Calculated properties

Crystal & Space group & System & Theory & Remark & Energy of formation [eV] \\
\hline
CoNiSi4 & No. 166 & neutral Co vacancy, 24-atom supercell, referenced to the pure elements & r²SCAN & doubtful: it includes the strain energy of another functional's geometry & 3.20 \\
GeSi5N8 & No. 216 & neutral N vacancy (next to 4 Si), 28-atom supercell, referenced to the pure elements & GGA-PBEsol & - & 5.25 \\
Ge8S2Se3Te3 & No. 6 & neutral Se vacancy (site 2 of 3), 32-atom supercell, referenced to the pure elements & LDA & doubtful: it includes the strain energy of another functional's geometry & 2.50 \\
Cs2ClI & R-3m & neutral Cl interstitial, 28-atom cell, from the pure elements & GGA-PBEsol & doubtful: it includes the strain energy of another functional's geometry & 0.58 \\
Sn3Ge4Si5 & P3m1 & neutral Si vacancy (site 4 of 5), 36-atom cell, from the pure elements & PET-OMat-S (machine-learned potential) & - & 2.92 \\
InAlPAs & No. 156 & neutral As vacancy (site 3 of 3), 36-atom supercell, referenced to the pure elements & r²SCAN & doubtful & 4.57 \\
NbW2MoS8 & No. 25 & neutral W vacancy (site 2 of 2), 24-atom supercell, referenced to the pure elements & r2SCAN+D3(BJ) & - & 6.88 \\
PbSnZnSe3 & No. 156 & neutral Se vacancy (next to 3 Pb and 3 Sn), 24-atom supercell, referenced to the pure elements & RPBE & doubtful: it includes the strain energy of another functional's geometry & 1.48 \\